compound & system & theory & remark & Br-H distance in the transition state (breaking bond) [Å] & magnitude of the transition state's imaginary frequency (rigid slab) [cm-1] & net Bader charge on the adsorbate in the transition state [e] & zero-point correction to the forward barrier [eV] \\
\hline
Br–H bond scission in adsorbed HBr on Mo(110) with a Br precoverage of 3.6 × 10^14 cm⁻² & lateral cell area: 1.12 nm² & rev-vdW-DF2 & the saddle is mainly another motion than the bond's breaking & 1.52 & 260 & -0.08 & -0.03 \\